Simulation summary

When a S atom occupying an O lattice site complexed with a Fe atom occupying a Ga lattice site (S_O–Fe_Ga) in monoclinic gallium(III) oxide (most favourable atomic arrangement for each defect charge) is calculated with HSE06 hybrid DFT (remark: the supercell may bias an open shell's anisotropy; not checked against measurements), the lowest principal value of the elastic dipole (positive if it expands the crystal) (charge 0) is 11.2 eV, the middle principal value of the elastic dipole (positive if it expands the crystal) (charge 0) is 13.6 eV and the highest principal value of the elastic dipole (positive if it expands the crystal) (charge 0) is 19.3 eV.